{"formula": "CoTa", "sg": "Pm-3m", "xc": "DFT-LDA", "near-Fermi-level density of states (DOS, window half-width ≈ 0.4 eV) [states/eV per atom]": 1.415, "max. atomic spin moment ms [μB]": 0.255}
{"formula": "Al₆ZnAgHf₄", "sg": "C2/m", "xc": "GGA-PBEsol", "near-Fermi-level density of states (DOS, window half-width ≈ 0.4 eV) [states/eV per atom]": 0.560}